{"formula": "rhombohedral AgAlTe₂(112̄0) slab", "sg": "R3̄m", "case": "4.1 Å thin film", "xc": "DFT (r2SCAN)", "remark": "doubtful: it includes the strain energy of another functional's geometry", "surface formation energy [J m-2]": 0.05}